Calculated properties

Formula; Space group; System; Theory; Remark; Result
InZn3ScO6; R3m; -; rev-vdW-DF2; -; energy of formation -2.06 eV per atom
KLiZnTe2; P3m1; -; CAM-B3LYP; -; theoretical smallest direct gap 4.154 eV
NbAs; I41md; +5.4% shear strain between [100] and [001]; N12; -; "energy relative to the unstrained cell 14.64 meV/atom; shear stress 5.513 GPa"
CuCo3NbTa; R3m; ε_biax = +3% in the (0001) plane; r2SCAN+SOC; -; "density of states within about 0.2 eV of the Fermi level 1.018 states/eV per atom; energy relative to the unstrained cell 30.09 meV/atom; mean in-plane stress, positive in tension 12.01 GPa"
BiLaRb2Te4; P2/m; -; PET-MAD-S 1.6 (machine-learned potential); without LO-TO splitting; top optical phonon 135 cm⁻¹
Pd2Nb; Immm; -; TM; -; volume 15.4 Å³ per atom
ordered Ga0.25Al0.75As0.5Sb0.5; P-4m2; -; PET-MAD-S 1.6 (machine-learned potential); -; "shear modulus (Hill average) 34.20 GPa; Young's modulus (Hill average) 85.92 GPa; elastic constant C11 109.9 GPa; elastic constant C12 22.69 GPa; elastic constant C13 43.70 GPa; elastic constant C33 88.59 GPa"
AlMo2Ti3; P4/mmm; -; HSE06; without LO-TO splitting; top optical phonon 324 cm⁻¹
Ag2Au; Cmcm; -; HSE06; -; volume 17.7 Å³ per atom
Zr3As; Pm-3n; -; LDA; -; bulk modulus 122 GPa
ordered Mg0.25Zn0.75Se; Pm; -; r2SCAN+D3(BJ)-ATM; -; mean electron mass 0.15 electron masses
TaScCa2O6; I4/m; -; BEEF-vdW; -; volume 12.8 Å³ per atom
Bi2Mn2Ba; I4/mmm; -; PBEsol; without LO-TO splitting; top optical phonon 190 cm⁻¹
SrAs2O6; P-31m; -; SG4; -; highest zone-centre vibration of the computed cell 727.6 cm⁻¹
PtRhIrTi; Pmmm; under uniaxial strain of -3% in the [100] direction; PBEsol+DMFT; -; theoretical band gap 0.00 eV
Na3VO4; P-43m; -; vdW-DF; -; theoretical smallest direct gap 3.874 eV